Simulation summary

| compound | case | method | remark | result |
|---|---|---|---|---|
| interstitial O$_2$ in a-InGaZnO with In:Ga:Zn = 2:1:1 | site: beside a void, form at q = 0: triplet O$_2$, metal bonds: none on either O | DD-PBE0 | a learned potential made the glass; not checked against measurements, and a related check on crystals missed; one site in one model | transition level below conduction band (0/-2) 0.31 eV; transition level below conduction band (0/-1) 0.54 eV; transition level below conduction band (-1/-2) 0.08 eV |
| F on O's site in amorphous InGaZnO4 (cooled at 270 K/ps) | at an O site originally bonded to Ga at 1.88 Å, In at 2.18 Å, Ga at 2.22 Å, In at 2.30 Å | HSE06 (relaxed in HSE06) | a learned potential made the glass; not checked against measurements; one site in one model; may include the glass's own relaxation; includes a lasting rearrangement of the glass | transition level below conduction band (+1/-1) -0.31 eV |
| O_i defect in amorphous In-Ga oxide, cation ratio In:Ga = 1:1 | site relaxing to an O–O peroxide dimer in the 0 charge state, with neighbors Ga at 1.90 Å and In at 2.18 and 2.53 Å on one end, In at 2.13 and 2.43 Å on the other | HISS | a learned potential made the glass; not checked against measurements, and a related check on crystals missed; one site in one model | transition level below conduction band (0/-2) 1.31 eV; transition level above valence band (0/-2) 2.26 eV |
| fluorine substituting for oxygen in amorphous indium zinc oxide with In:Zn = 1:3 | on a fourfold-coordinated O site with Zn (1.96, 1.96, 1.99 Å) and In (2.18 Å) neighbors in the pristine host | HISS | a learned potential made the glass; not checked against measurements; one site in one model; may include the glass's own relaxation | transition level below conduction band (+1/-1) -1.33 eV |
| fluorine substituting for oxygen in amorphous indium gallium zinc oxide (In:Ga:Zn = 1:3:6) | oxygen site, original nearest neighbors: Ga 1.83 Å, Zn 1.94 Å, Zn 1.94 Å, Zn 2.40 Å | HISS | a learned potential made the glass; not checked against measurements; one site in one model | transition level below conduction band (+1/-1) -0.26 eV |
| N on O's site in amorphous In-Zn oxide (In:Zn = 1:5) | at an O site originally bonded to Zn at 1.94 Å, Zn at 1.94 Å, Zn at 2.03 Å, Zn at 2.14 Å | DD-PBE0 | a learned potential made the glass; not checked against measurements, and a related check on crystals missed; a single hole may be bound too weakly; one site in one model | transition level below conduction band (+1/0) 0.98 eV; transition level below conduction band (0/-1) 0.90 eV; transition level above valence band (+1/0) 1.71 eV; transition level above valence band (0/-1) 1.79 eV |
| oxygen interstitial defect in amorphous In-Ga-Zn oxide of metal composition In:Ga:Zn = 10:1:1 | peroxide dumbbell when relaxed at charge 0, O–In bonds of 2.13/2.20 Å at one end and 2.14/2.29/2.47 Å at the other | HSE06 | a learned potential made the glass; not checked against measurements, and a related check on crystals missed; the RPA puts such levels lower in energy; one site in one model | transition level below conduction band (0/-2) 0.75 eV |
| N on O's site in amorphous In-Zn oxide (In:Zn = 5:1) | at an O site originally bonded to Zn at 1.93 Å, In at 2.10 Å, In at 2.14 Å | HISS | a learned potential made the glass; not checked against measurements, and a related check on crystals missed; one site in one model | transition level below conduction band (+1/-1) 0.11 eV; transition level above valence band (+1/-1) 2.69 eV |
| chlorine substituting for oxygen in amorphous indium gallium oxide with In:Ga = 1:5 | O site, d(Ga–O) = 1.84, 1.84, 1.92 Å in the defect-free cell | HSE06 | a learned potential made the glass; not checked against measurements; one site in one model; includes a lasting rearrangement of the glass | transition level below conduction band (+1/-1) 0.06 eV |
| oxygen interstitial defect in amorphous In-Ga-Zn oxide of metal composition In:Ga:Zn = 4:2:3 | at a site where it rests at charge 0 as a peroxide ion, with O bonded to Ga at 1.89 Å, Zn at 2.09 Å, and O bonded to Ga at 2.05 Å, Zn at 2.25 Å, In at 2.40 Å | HSE06 | a learned potential made the glass; not checked against measurements, and a related check on crystals missed; a single hole may be bound too weakly; one site in one model | transition level below conduction band (0/-1) -0.21 eV; transition level below conduction band (-1/-2) 1.30 eV; transition level above valence band (0/-1) 2.41 eV; transition level above valence band (-1/-2) 0.91 eV |
| fluorine substituting for oxygen in amorphous indium gallium zinc oxide (In:Ga:Zn = 2:1:3) | in place of an O atom that had two Zn neighbors at 1.85 and 2.10 Å and one In neighbor at 2.15 Å | HSE06 (relaxed in HSE06) | a learned potential made the glass; not checked against measurements; one site in one model; includes a lasting rearrangement of the glass | transition level below conduction band (+1/-1) -1.18 eV |
| N on O's site in amorphous In-Ga-Zn oxide (In:Ga:Zn = 3:1:2) | at an O site originally bonded to In at 2.03 Å, In at 2.05 Å, In at 2.08 Å | HSE06 | a learned potential made the glass; not checked against measurements, and a related check on crystals missed; a single hole may be bound too weakly; one site in one model | transition level below conduction band (+1/0) 1.64 eV; transition level below conduction band (0/-1) 0.14 eV; transition level above valence band (+1/0) 0.57 eV; transition level above valence band (0/-1) 2.08 eV |
| fluorine substituting for oxygen in amorphous indium zinc oxide with In:Zn = 2:1 | on a fourfold-coordinated O site with In neighbors at 2.07, 2.15, 2.23 and 2.52 Å in the defect-free host | r2SCAN | a learned potential made the glass; not checked against measurements; one site in one model; the ion has left its site, so it's more like an interstitial near a neutral vacancy; in a larger cell the conduction band may take its electrons | transition level below conduction band (+1/-1) -1.25 eV |
| amorphous In$_2$O$_3$ containing an O_i defect | at a site where it rests at charge 0 as a peroxide ion, with O bonded to In at 2.13 Å, and O bonded to In at 2.11 Å, In at 2.17 Å | HISS | a learned potential made the glass; not checked against measurements, and a related check on crystals missed; a single hole may be bound too weakly; one site in one model; includes a lasting rearrangement of the glass | transition level below conduction band (0/-1) 0.39 eV; transition level below conduction band (-1/-2) 1.10 eV; transition level above valence band (0/-1) 2.61 eV; transition level above valence band (-1/-2) 1.91 eV |
| N on O's site in amorphous In-Ga-Zn oxide (In:Ga:Zn = 4:1:1) | at an O site originally bonded to Ga at 2.00 Å, Zn at 2.07 Å, In at 2.27 Å, In at 2.30 Å | DD-PBE0 | a learned potential made the glass; not checked against measurements, and a related check on crystals missed; a single hole may be bound too weakly; one site in one model; includes a lasting rearrangement of the glass | transition level below conduction band (+1/0) 0.23 eV; transition level below conduction band (0/-1) 0.85 eV; transition level above valence band (+1/0) 2.89 eV; transition level above valence band (0/-1) 2.26 eV |
| fluorine substituting for oxygen in amorphous gallium zinc oxide with Ga:Zn = 1:2 | on a fourfold-coordinated O site with Zn neighbors at 1.95, 1.97, 2.00 and 2.02 Å in the defect-free host | r2SCAN | a learned potential made the glass; not checked against measurements; one site in one model; in a larger cell the conduction band may take its electrons; includes a lasting rearrangement of the glass | transition level below conduction band (+1/-1) -0.91 eV |
| hydrogen interstitial defect in amorphous In-Ga-Zn oxide of metal composition In:Ga:Zn = 5:1:6 | N = 162 atoms, sample 2 | r2SCAN | a learned potential made the glass; not checked against measurements; the RPA puts such levels lower in energy; the trap may ionise in a larger cell | transition level below conduction band (+1/-1, between each charge's most stable site) -0.69 eV |
| N on O's site in amorphous In-Zn oxide (In:Zn = 1:2) | at an O site originally bonded to Zn at 1.95 Å, Zn at 2.03 Å, In at 2.12 Å, In at 2.51 Å | r2SCAN | a learned potential made the glass; not checked against measurements, and a related check on crystals missed; a single hole may be bound too weakly; one site in one model | transition level below conduction band (0/-1) 0.14 eV; transition level above valence band (0/-1) 0.97 eV |
| F on O's site in amorphous In-Ga oxide (In:Ga = 3:1) | at an O site originally bonded to In at 2.14 Å, In at 2.19 Å, In at 2.28 Å | DD-PBE0 | a learned potential made the glass; not checked against measurements; one site in one model | transition level below conduction band (+1/-1) -1.39 eV |
| O vacancy in amorphous Ga–Zn–O with a cation ratio Ga:Zn of 1:5 | average of 10 O sites with 4 nearest-neighbor Zn | HSE06 | a learned potential made the glass; not checked against measurements; the RPA puts such levels lower in energy | transition level below conduction band (+2/0) 0.42 eV; transition level below conduction band (+2/0, after any downhill hop at each charge) 0.15 eV; transition level below conduction band (+2/0, with both charges kept at one site) 0.46 eV |
| interstitial O in amorphous Ga2O3 | at a site where it rests at charge 0 as a peroxide ion, with O bonded to Ga at 1.92 Å, Ga at 2.08 Å, and O bonded to Ga at 1.89 Å, Ga at 2.10 Å | DD-PBE0 | a learned potential made the glass; not checked against measurements, and a related check on crystals missed; a single hole may be bound too weakly; one site in one model; includes a lasting rearrangement of the glass | transition level below conduction band (-1/-2) 2.47 eV; transition level above valence band (-1/-2) 2.51 eV |
| N on O's site in amorphous Ga-Zn oxide (Ga:Zn = 1:1) | at an O site originally bonded to Ga at 1.80 Å, Ga at 1.83 Å, Zn at 1.95 Å | HISS | a learned potential made the glass; not checked against measurements, and a related check on crystals missed; a single hole may be bound too weakly; one site in one model | transition level below conduction band (+1/0) 1.96 eV; transition level below conduction band (0/-1) 1.06 eV; transition level above valence band (+1/0) 1.95 eV; transition level above valence band (0/-1) 2.85 eV |
| F on O's site in amorphous In-Ga-Zn oxide (In:Ga:Zn = 2:2:1) | at an O site originally bonded to Ga at 1.93 Å, In at 2.09 Å, Zn at 2.15 Å, In at 2.15 Å | DD-PBE0 | a learned potential made the glass; not checked against measurements; one site in one model; includes a lasting rearrangement of the glass | transition level below conduction band (+1/-1) -0.25 eV |
| F on O's site in amorphous In-Ga-Zn oxide (In:Ga:Zn = 1:4:1) | at an O site originally bonded to Ga at 1.83 Å, Ga at 1.87 Å, Ga at 1.97 Å | HSE06 (relaxed in HSE06) | a learned potential made the glass; not checked against measurements; one site in one model; the ion has left its site, so it's more like an interstitial near a neutral vacancy | transition level below conduction band (+1/-1) -0.37 eV |
| fluorine substituting for oxygen in amorphous indium gallium zinc oxide (In:Ga:Zn = 3:2:1) | first coordination shell of the O site before defect formation: Ga 1.87 Å, Zn 2.04 Å, Zn 2.09 Å, In 2.10 Å | HSE06 (relaxed in HSE06) | a learned potential made the glass; not checked against measurements; one site in one model | transition level below conduction band (+1/-1) -0.94 eV |
| interstitial O in amorphous Ga-Zn oxide (Ga:Zn = 2:1) | at a site where it rests at charge 0 as a peroxide ion, with O bonded to Zn at 1.94 Å, Ga at 2.20 Å, and O bonded to Ga at 1.90 Å, Zn at 2.00 Å | HSE06 (relaxed in HSE06) | a learned potential made the glass; not checked against measurements, and a related check on crystals missed; one site in one model | transition level below conduction band (0/-1) 0.85 eV; transition level below conduction band (-1/-2) 1.73 eV; transition level above valence band (0/-2) 2.00 eV; transition level above valence band (0/-1) 2.44 eV; transition level above valence band (-1/-2) 1.56 eV |
| fluorine substituting for oxygen in amorphous indium gallium zinc oxide (In:Ga:Zn = 2:3:1) | 4-fold O site, pre-defect distances 1.86/2.06 Å to Ga and 2.20/2.23 Å to In | HSE06 (relaxed in HSE06) | a learned potential made the glass; not checked against measurements; one site in one model; includes a lasting rearrangement of the glass | transition level below conduction band (+1/-1) -0.37 eV |
| interstitial O in amorphous In-Ga oxide (In:Ga = 1:2) | mean over sites | HISS | a learned potential made the glass; not checked against measurements, and a related check on crystals missed | transition level below conduction band (0/-2) 1.67 eV; transition level above valence band (0/-2) 2.22 eV |
| interstitial H in amorphous In-Ga-Zn oxide (In:Ga:Zn = 5:1:3) | mean over sites | HSE06 | a learned potential made the glass; not checked against measurements; the RPA puts such levels lower in energy; some of its traps are shallow in r2SCAN, and may ionise in a larger cell | transition level below conduction band (+1/-1) -0.95 eV; transition level below conduction band (+1/-1, after any downhill hop at each charge) -0.98 eV |
| hydrogen interstitial defect in amorphous In-Ga-Zn oxide of metal composition In:Ga:Zn = 1:2:1 | N = 171 atoms, sample 3 | HSE06 (relaxed in HSE06) | a learned potential made the glass; not checked against measurements; the RPA puts such levels lower in energy | transition level below conduction band (+1/-1, between each charge's most stable site, counting only the hydride at -1) -0.70 eV; transition level below conduction band (+1/-1, between each charge's most stable site) -0.59 eV |
| N on O's site in amorphous Ga-Zn oxide (Ga:Zn = 5:1) | at an O site originally bonded to Ga at 1.84 Å, Ga at 1.86 Å, Zn at 2.03 Å | HSE06 | a learned potential made the glass; not checked against measurements, and a related check on crystals missed; a single hole may be bound too weakly; one site in one model | transition level below conduction band (+1/0) 1.78 eV; transition level below conduction band (0/-1) 1.66 eV; transition level above valence band (+1/0) 1.85 eV; transition level above valence band (0/-1) 1.97 eV |
| fluorine substituting for oxygen in amorphous indium gallium oxide with In:Ga = 2:1 | on a fourfold-coordinated O site with In neighbors at 2.16, 2.17, 2.25 and 2.30 Å in the defect-free host | r2SCAN | a learned potential made the glass; not checked against measurements; one site in one model; may include the glass's own relaxation; includes a lasting rearrangement of the glass | transition level below conduction band (+1/-1) -1.56 eV |